With r2SCAN+rVV10, we obtain for Al single atom on free-standing 1L h-BN with a four-atom vacancy cluster (one N plus three neighbours) terminated by 6 H, one per rim atom (where it lands) a Q_B(Al) of 0.09 e, a Hirshfeld atomic spin moment, Al of 0.73 Bohr magnetons, a net spin moment of 1 Bohr magnetons, a shortest Al-N distance of 2.75 angstrom and a shortest Al-B distance of 2.82 angstrom.
Calculations on a surface Al atom (bonded to 6 Ru and 3 Al, and to O of the adsorbate; level with the adsorbate-free surface's top heavy atom) beside intact adsorbed OH on bare RuAl(110) (coverage 1.00 per nm²) with r2SCAN on r2SCAN+rVV10 geometries yield a ground-state partial charge on Al from Bader analysis of 1.99 e and a Q_Bader of Al (final state, incl. core-hole charge) of 0.82 e.
Calculations on the Al–vacancy complex (Al_Si–V_O) in alpha-quartz silica (charge -1, atom: Al with 3 O at 1.73 to 1.75 Å and 1 Si at 2.51 Å, part of the defect) with r2SCAN meta-GGA yield a ground-state q_Bader(Al) of 2.39 e.
With r2SCAN on r2SCAN+rVV10 geometries, we obtain for an Al atom (bonded to 3 Cl, and to F of the surface) of intact adsorbed AlCl3 on amorphous Al2O3 with 7.2 F per nm² (coverage 0.90 per nm²) (remark: one small patch, and a learned potential made the glass; the surface is metastable, as it has a lower form; a bond of the surface opens) a ground-state partial charge on Al from Bader analysis of 2.42 e, a Q_Bader of Al (final state, incl. core-hole charge) of 2.66 e and a ΔN_Bader of the adsorbate (core-hole state minus ground state, overestimates charge transfer) of 0.12.
Calculations on Al on Ga's site next to Si on Ga's site in beta-Ga2O3 (C2/m) (charge +1, on the Ga site with 6 O at 1.94 to 2.07 Å and the Ga site with 4 O at 1.84 to 1.87 Å, atom: Al with 6 O at 1.87 to 2.00 Å, part of the defect) with r2SCAN meta-GGA yield a ground-state q_Bader(Al) of 2.53 e.
With r2SCAN on r2SCAN+rVV10 geometries, we obtain for an Al atom (in CH3Al; bonded to C, and to 3 Si and 3 Co of the surface) of reacted AlMe3 (split into CH3Al (on Co and Si) and 2 × CH3 (on Si)) on adsorbate-free (111) surface of CoSi2 with Si/Co/Si as its top three atomic layers (coverage 0.91 per nm²) (remark: other products may be lower) a ground-state partial charge on Al from Bader analysis of 2.06 e, a Q_Bader of Al (final state, incl. core-hole charge) of 0.84 e and a ΔN_Bader of the adsorbate (core-hole state minus ground state, overestimates charge transfer) of 2.07.
Calculations on the Si–vacancy complex (Si_Al–V_N) in wurtzite aluminum nitride (charge 0) with r2SCAN meta-GGA (remark: the vacancy's electrons may be shared out unevenly) yield a Bader effective charge of an individual Al atom at a distance of 2.2 Å from the defect center of 2.16 e, a N Bader charge (mean of 2 atoms, 2.3 Å from defect centre) of -2.38 e, a Bader effective charge of an individual N atom at a distance of 2.4 Å from the defect center of -2.39 e, a Bader charge of one Al atom 2.4 Å from the defect center (lower value of the 2 types at that distance) of 1.68 e, a partial charge q from Bader analysis of one Al atom 2.4 Å away from the defect center, the higher in signed value of 2 types there of 1.75 e and a N Bader charge (mean of 2 atoms, 3.1 Å from defect centre) of -2.39 e.
With r2SCAN on r2SCAN+rVV10 geometries, we obtain for an Al atom (in C3H9AlNO; bonded to O and N, and to 3 N of the surface) of the adsorbed product of the step N-AlMe(OiPr)* + NH3 → N-Al(NH2)(OiPr)* + CH4 (earlier: AlMe2(OiPr) monomer binds at N-H and loses Me as CH4) on β-Si3N4(0001) (6.0 NH2/nm², 6.0 NH/nm²) (coverage 0.67 per nm²) (remark: the product may have lower forms) a ground-state partial charge on Al from Bader analysis of 2.45 e, a Q_Bader of Al (final state, incl. core-hole charge) of 2.77 e and a ΔN_Bader of the adsorbate (core-hole state minus ground state, overestimates charge transfer) of 0.44.
Calculations on an interstitial Al atom in borosilicate glass with a B:Si ratio of 4:15 (charge 0, mean over cells) with r2SCAN meta-GGA (remark: the glass is a bond-switching model) yield a Bader charge of aluminum (Al) at the beginning of the diffusion hop of 2.21 e, a total magnetic moment in the initial state of migration of 1 Bohr magnetons, a shortest interatomic distance to Al in the initial state of migration of 1.70 angstrom and an elastic strain energy of the glass network at the start of migration of 9.86 eV.
Calculations on an Al atom (bonded to 5 O at 1.91 to 1.97 Å; 4.3 Å into the amorphous Al2O3 from the electrode's outer plane) in a stack of amorphous Al2O3 between TiN(001) electrodes with r2SCAN meta-GGA (remark: one small model of the interface; the stack has a lower, rebuilt form) yield a Bader partial charge q of aluminum (ground state) of 2.58 e.
Calculations on one Al atom on free-standing graphene with a single C vacancy, at 4% biaxial tension (where it lands) with r2SCAN+rVV10 yield a Q_B(Al) of 2.34 e, a Hirshfeld atomic spin moment, Al of 0.10 Bohr magnetons, a net spin moment of 1 Bohr magnetons and a shortest Al-C distance of 1.81 angstrom.
With r2SCAN meta-GGA, we obtain for Al on the C site (Al_C) in hexagonal molybdenum monocarbide (P-6m2, hexagonal) a net Bader charge of aluminum of 1.83 e, a local magnetic moment on Al of 0.0 Bohr magnetons, a relaxation volume ΔV_rel of 11.2 Å^3, a minimum Al-Mo distance of 2.34 angstrom and a minimum Al-C distance of 2.80 angstrom.
Calculations on substitutional Al (Al_Re) in hexagonal rhenium (P63/mmc, hexagonal) with r2SCAN meta-GGA yield a net Bader charge of aluminum of 1.99 e, a local magnetic moment on Al of 0.0 Bohr magnetons, a relaxation volume ΔV_rel of -0.2 Å^3 and a minimum Al-Re distance of 2.76 angstrom.
With r2SCAN on r2SCAN+rVV10 geometries, we obtain for a surface Al atom (bonded to 6 Ni and 3 Al, and to O of the adsorbate; 0.2 Å above the adsorbate-free surface's top heavy atom) beside intact adsorbed MoOCl4 on bare (110) face of NiAl (coverage 1.08 per nm²) (remark: may be in another magnetic state; at best metastable, as a reacted form is lower) a ground-state partial charge on Al from Bader analysis of 1.85 e and a Q_Bader of Al (final state, incl. core-hole charge) of 0.57 e.
With r2SCAN meta-GGA, we obtain for an Al atom (bonded to 5 O at 1.74 to 2.14 Å; 5.4 Å into the amorphous Al2O3 from the electrode's outer plane) in a stack of TaN(001)/a-Al2O3/TaN(001) MIM structure with 4.8 added oxygen atoms per nm² (remark: one small model of the interface; the stack has a lower, rebuilt form) a Bader partial charge q of aluminum (ground state) of 2.59 e and an electron gain on the core-hole atom in bands within about 1 eV of the Fermi level of 0.07.
With r2SCAN meta-GGA, we obtain for cubic platinum dialuminide (Fm-3m, cubic) (fluorite-type structure) a Bader charge of Al (on the site beside 4 Pt and 6 Al) of 1.93 e and a Bader charge of Pt (on the site beside 8 Al) of -3.86 e.
Calculations on Al_Cd at the (111) CTB in cubic cadmium telluride (F-43m, cubic) (a rotation twin, charge +1) with r2SCAN meta-GGA yield a QTAIM charge of Al in the site adjacent to the fault plane of 2.00 e, a distance between aluminum and its closest atom, for Al on the site nearest the fault plane of 2.668 angstrom, a Bader charge of Al far from the fault of 2.00 e and a d_NN(Al) far from the fault of 2.661 angstrom.
With r2SCAN+rVV10, we obtain for one aluminum atom on an unsupported 1H-phase MoS2 monolayer with one sulfur vacancy on the upper side (where it lands from above) a Q_B(Al) of 0.81 e, a Hirshfeld atomic spin moment, Al of 0.84 Bohr magnetons, a net spin moment of 3 Bohr magnetons and a shortest Al-Mo distance of 2.75 angstrom.
With r2SCAN meta-GGA, we obtain for an Al atom (bonded to 7 Ti at 2.80 to 3.05 Å and 1 Hf at 3.36 Å; in the electrode's outer plane) in a stack of monoclinic HfO2(001) between Ti3AlC(001) electrodes (remark: one small model of the interface; the stack's own moments are left out) a Bader partial charge q of aluminum (ground state) of -1.03 e.
Calculations on an Al atom (bonded to 3 O at 1.76 to 1.79 Å and 1 W at 2.81 Å; 3.3 Å from the defect's centre; 2.6 Å into the amorphous Al2O3 from the electrode's outer plane) at Cl on O's site (1.8 Å into the amorphous Al2O3 from the electrode's outer plane) in a stack of sandwich of non-crystalline Al2O3 between tungsten (110) slabs enriched in oxygen by 6.2 atoms per nm² with r2SCAN meta-GGA (remark: one small model of the interface; the stack has a lower, rebuilt form; includes a wider rearrangement of the stack; atoms move off their sites) yield a Bader partial charge q of aluminum (ground state) of 2.35 e and an electron gain on the core-hole atom in bands within about 1 eV of the Fermi level of 0.01.
Calculations on the Al–H complex (Al_In–H_i) in cubic indium oxide (charge +1, on the In site with 6 O at 2.18 Å, atom: Al with 6 O at 1.90 to 2.05 Å, part of the defect) with r2SCAN meta-GGA yield a ground-state q_Bader(Al) of 2.52 e.
Calculations on an Al atom inserted into amorphous SiOCN containing 11% H (charge +3, mean over cells' lowest sites) with r2SCAN meta-GGA (remark: the glass is a bond-switching model) yield a Q_B(Al) of 2.58 e and a net spin moment of 0 Bohr magnetons.
With r2SCAN meta-GGA, we obtain for the Al–F complex (Al_Zn–F_i) in monoclinic IGZO (P2/m, monoclinic) (Ga and Zn ordered in rows, charge 0, atom: Al with 5 O at 1.79 to 2.15 Å and 1 F at 1.83 Å, part of the defect) a ground-state q_Bader(Al) of 2.53 e.
With r2SCAN meta-GGA, we obtain for an Al atom inserted into amorphous SiBCN containing 8% H (charge +1, mean over cells) (remark: the glass is a bond-switching model; the guest binds to a flaw of the glass in some cells) a Bader charge of aluminum (Al) at the beginning of the diffusion hop of 2.51 e, a total magnetic moment in the initial state of migration of 0 Bohr magnetons, a shortest interatomic distance to Al in the initial state of migration of 1.82 angstrom and an elastic strain energy of the glass network at the start of migration of 4.19 eV.